DFT results

r²SCAN, with HSE06's ε∞ run on Gd5C2Cl9 [No. 14] finished: static dielectric constant = 7.1